{"formula": "the gas-phase reaction TiCl4 + H2S → TiCl3(SH) + HCl", "xc": "transition-state theory on PBE0-D3(BJ)", "remark": "not checked against measurements; the barrier from the reactants' complex may be much higher", "base-10 logarithm of the per-molecule reaction rate in s⁻¹ at 200 °C and p(co-reactant) = 100 Pa": -4.9, "base-10 logarithm of the per-molecule reaction rate in s⁻¹ at 300 °C and p(co-reactant) = 100 Pa": -3.4, "base-10 logarithm of the per-molecule reaction rate in s⁻¹ at 400 °C and p(co-reactant) = 100 Pa": -2.4}
{"formula": "substitutional chlorine impurity (Cl_O) in an amorphous oxide of Ga and Zn in the atomic ratio 1:1", "case": "O site, first shell in the undefected cell: 2 Ga at 1.92, 1.96 Å + 2 Zn at 2.00, 2.21 Å", "xc": "hybrid DFT (HSE06)", "remark": "a learned potential made the glass; not checked against measurements; one site in one model; the ion has left its site, so it's more like an interstitial near a neutral vacancy; includes a lasting rearrangement of the glass", "(1+/1-) charge transition level below the CBM [eV]": -0.21}
{"formula": "Ge(110) with a single hydrogen atom chemisorbed on each first-layer germanium atom", "case": "etch step (*Ge)(*GeH)2GeF + HCl(g) → (*Ge)(*GeH)GeClF + *GeH2 (HCl breaking the Ge-Ge chain bond), in-plane cell area of 1.36 nm²", "xc": "r2SCAN+rVV10", "change in zero-point energy from the adsorbed reactant to the transition state [eV]": -0.12, "change in zero-point energy from the separated reactants to the transition state [eV]": -0.08, "ZPE correction to the reactant adsorption energy [eV]": 0.04, "ΔE_ZPE for forming the product from the separated reactants [eV]": 0.05}
{"formula": "a-Si₃N₄ with 4.3 NH₂/nm² and 4.3 NH/nm²", "case": "tricarbonyl(trimethylenemethane)ruthenium adsorbed on a full inhibitor layer of acetylacetone (enol) (bound by Hacac + NH2* → C5H7O2* + NH3; 3.4 per nm²), less one molecule per cell,, supercell area of 1.16 nm²", "xc": "optB88-vdW//r2SCAN+rVV10", "remark": "not checked against measurements; one patch of a glass that a learned potential made; the slab has a lower form", "adsorption energy of the intact molecule, negative when bound [eV]": -0.90}